DFT (r2SCAN) predicts that a strontium-on-indium substitution in ordered In0.125Al0.875N (Cm) (ordered alloy) has a nearest-neighbour Sr–N distance, charge state +1 of 2.26 Å, a magnitude of the Sr displacement from its lattice site for defect charge +1 of 0.17 Å, a nearest-neighbour Sr–N distance, charge state 0 of 2.25 Å, a magnitude of the Sr displacement from its lattice site for defect charge 0 of 0.18 Å, a nearest-neighbour Sr–N distance, charge state -1 of 2.27 Å and a magnitude of the Sr displacement from its lattice site for defect charge -1 of 0.05 Å.

hybrid DFT (HSE06) predicts that a strontium-on-aluminum substitution in ordered Ga0.125Al0.875N (Cm) (chemically ordered alloy, 2a site, 4 N neighbors, mean bond length 1.90 Å) has a nearest-neighbour Sr–N distance, charge state -1 of 2.29 Å and a magnitude of the Sr displacement from its lattice site for defect charge -1 of 0.01 Å.